* Al3Y [P63/mmc], interstitial N next to a vacancy of Y: LAK + defect scattering theory (remark: not checked against measurements; only metastable, as the same atoms are lower as a pair) residual resistivity in the dilute limit (averaged over directions) 56.6 μΩ cm per at.%
* TiSi2 [Fddd], interstitial C next to a vacancy of Ti, in a hole beside the vacant site, with a the shortest axis and c the longest: r2SCAN + defect scattering theory (remark: not checked against measurements) residual resistivity in the dilute limit (averaged over directions) 44.4 μΩ cm per at.%, residual resistivity in the dilute limit (along a) 40.1 μΩ cm per at.%, residual resistivity in the dilute limit (along b) 37.7 μΩ cm per at.%, residual resistivity in the dilute limit (along c) 55.3 μΩ cm per at.%
* cobalt disilicide (CoSi2) [Fm-3m, cubic], single additional Cu atom, occupying a Co site after displacing its Co atom: LAK + defect scattering theory (remark: not checked against measurements; less reliable, as a host atom has left its site) residual resistivity in the dilute limit 10.1 μΩ cm per at.%
* RhSi [P213], added Si atom, having taken the site of one Rh, which it pushed off: RPBE + defect scattering theory (remark: not checked against measurements; only the initial slope, as a whole at.% may add far less; may not be converged with the cell's size; a host atom left its site as it relaxed) residual resistivity in the dilute limit 549 μΩ cm per at.%
* Al2Ca [Fd-3m, cubic], vacancy-N pair (V(Ca)–N(i)): LAK + defect scattering theory (remark: not checked against measurements; a host atom left its site as it relaxed) residual resistivity in the dilute limit 20.8 μΩ cm per at.%
* dinickel silicide (Ni2Si) [Pnma, orthorhombic], P on Si's site near Si on Ni's site, replacing one 4c Ni atom whose nearest neighbor is Si at 2.32 Å: PBEsol + defect scattering theory (remark: not checked against measurements) residual resistivity in the dilute limit (averaged over directions) 28.1 μΩ cm per at.%
* Pt2Al3 [P-3m1, trigonal], vacancy-O pair (V(Al)–O(i)), vacancy at the 1a Wyckoff position of Al: r2SCAN + defect scattering theory (remark: not checked against measurements; only metastable, as the same atoms are lower as a pair) residual resistivity in the dilute limit (averaged over directions) 39.1 μΩ cm per at.%, residual resistivity in the dilute limit (along a) 27.6 μΩ cm per at.%, residual resistivity in the dilute limit (along c) 62.3 μΩ cm per at.%
* copper (Cu) [Fm-3m, cubic], vacancy-C pair (V(Cu)–C(i)): r2SCAN + defect scattering theory residual resistivity in the dilute limit 8.51 μΩ cm per at.%
* AuAl [P2_1/m, monoclinic], C at a vacancy of Au near Au on Al's site, replacing one 2e Al atom whose nearest neighbor is Au at 2.59 Å, cell with β = 92°: r2SCAN + defect scattering theory (remark: not checked against measurements; less reliable, as a host atom has left its site; may depend on the cell's size) residual resistivity in the dilute limit (averaged over directions) 44.0 μΩ cm per at.%, residual resistivity in the dilute limit (along a) 62.8 μΩ cm per at.%, residual resistivity in the dilute limit (along b) 44.5 μΩ cm per at.%, residual resistivity in the dilute limit (along c) 24.8 μΩ cm per at.%
* Al6Re [Cmcm], interstitial O next to a vacancy of Al, vacancy on the 8e Al site: RPBE + defect scattering theory (remark: not checked against measurements; only the initial slope, as a whole at.% may add far less; probably only metastable against splitting into two defects) residual resistivity in the dilute limit (averaged over directions) 63.3 μΩ cm per at.%